First-principles data

Formula; Space group; Functional; Result
RbNi2CoO6; P-31m; r²SCAN+U; "mass density 4.40 g cm⁻³; decomposition energy ΔE_d (compound minus competing phases) -39 meV atom⁻¹"
Pr₂MgPd₄Ag₂; C2/m; a learned potential, at 300 K with vibrations, on a structure that the potential relaxed and DFT didn't; vibrationally corrected equilibrium volume at room temperature (machine learning interatomic potential) 19.33 Å3/atom
ScMg₃Pt₄; Im3̄m; r²SCAN; "mass density 11.58 g cm⁻³; decomposition energy ΔE_d (compound minus competing phases) 35 meV atom⁻¹; atomization energy per atom 4.98 eV atom⁻¹; N(E_F) 0.42 per eV per atom"
CdCl; Immm; HSE06; calculated bandgap energy 2.6 eV